Simulation summary

YAlS3 (space group Pnma), substitutional Be on the Al site (Be_Al) | r2SCAN, against HSE06's band edges | defect's donor level, below the conduction-band bottom: 2.46 eV | dopant acceptor level above the valence-band top: 0.73 eV | defect's deepest level, from the nearer band edge: 0.73 eV
CsLiO(001) surface (space group P4/nmm) | r2SCAN+rVV10 | semilocal ionisation energy: 1.44 eV | semilocal electron affinity: -1.17 eV
Mg3SiTe (space group P6_3mc) | an optimally tuned hybrid (PBE-based) | tuned share of exact exchange at short range: 23.5 % | spread of the Wannier function that it's tuned on: 4.25 Å²
Rb15Ag8Tb8CuCl48 (space group R3m) | r2SCAN+rVV10 | energy of formation: -2.10 eV per atom
rock-salt thulium monophosphide | DFT (r2SCAN) | density: 7.66 g/cm³ | energy above competing phases: -282 meV/atom | states at Fermi level: 0.08 per eV per atom [measured: density 7.669 g/cm³ (X-ray)]
Rb2Se (dirubidium selenide) (space group Pnma), substitutional As on the Se site (As_Se) | r2SCAN, against HSE06's band edges | defect's donor level, below the conduction-band bottom: 1.83 eV | defect's acceptor level, above the valence-band top: 1.84 eV | defect's deepest level, from the nearer band edge: 0.81 eV
Pt5InSi (space group P4/mmm) | DFT (r2SCAN) | density: 16.69 g/cm³ | energy above competing phases: -5 meV/atom | cohesive energy: 5.67 eV/atom | states at Fermi level: 0.41 per eV per atom
V2W(01-11) surface (space group P-3m1) | DFT (r2SCAN) | surface energy: 2.92 J/m²
beta-gallium monosulfide | rev-vdW-DF2 | energy of formation: -0.68 eV per atom [measured: formation enthalpy -46.4 kcal/mol (298 K, combustion calorimetry)]
Gd8AgGa7O24 (space group P-1) | DFT (r2SCAN) | shear modulus: 77 GPa | Young's modulus: 203 GPa
MnNi2 (space group Immm) | DFT (r2SCAN) | density: 8.38 g/cm³ | energy above competing phases: 105 meV/atom | cohesive energy: 4.31 eV/atom | states at Fermi level: 0.90 per eV per atom
MgAuScO3 (space group P2_1/m) | hybrid DFT (HSE06) | calculated band gap: 2.97 eV